First-principles data

| Formula | Symmetry | System | Functional | Remark | Result |
|---|---|---|---|---|---|
| HfTa2C3 | C2/m | +3% uniaxial strain along [010], other dimensions held | PBEsol | - | electronic DOS in a window of about ±0.4 eV centered on the Fermi energy 0.290 states/eV per atom |
| trigonal Pb₂Ge₅Si₅ | P3m1 | - | r²SCAN | - | electronic DOS in a window of about ±0.4 eV centered on the Fermi energy 0.083 states/eV per atom |
| tetragonal K₃Mo₂OBr₁₀ | I4/mmm | - | PBEsol | doubtful | electronic DOS in a window of about ±0.4 eV centered on the Fermi energy 0.296 states/eV per atom; spin polarization ratio near the Fermi energy 70.88 % |
| orthorhombic FeCoB | Pbcm | uniaxially strained by -0.75% along [001] | PBE | - | electronic DOS in a window of about ±0.4 eV centered on the Fermi energy 0.848 states/eV per atom; spin polarization ratio near the Fermi energy -35.71 %; max. atomic spin moment ms 2.036 μB; strain energy 0.440 meV per atom; stress along the uniaxial loading direction (positive for tension) -1.938 GPa |
| orthorhombic FeSe | Cmme | (001) plane strained biaxially by +1% | rev-vdW-DF2 | - | electronic DOS in a window of about ±0.4 eV centered on the Fermi energy 0.653 states/eV per atom; max. atomic spin moment ms 1.411 μB; strain energy 1.154 meV per atom; average in-plane normal stress (+ tensile, − compressive) 1.021 GPa |
| orthorhombic Cd₄Pd₃AuPb₄ | C222 | - | PBE | - | electronic DOS in a window of about ±0.4 eV centered on the Fermi energy 0.425 states/eV per atom |
| rhombohedral CoIrNi₂Si₈ | R-3m | - | PBE | - | electronic DOS in a window of about ±0.4 eV centered on the Fermi energy 0.209 states/eV per atom |
| Ti2TaNbSi8 | Cm | +1% uniaxial strain along [001] | PBEsol | - | electronic DOS in a window of about ±0.4 eV centered on the Fermi energy 0.409 states/eV per atom; strain energy 0.675 meV per atom; stress along the uniaxial loading direction (positive for tension) 1.628 GPa |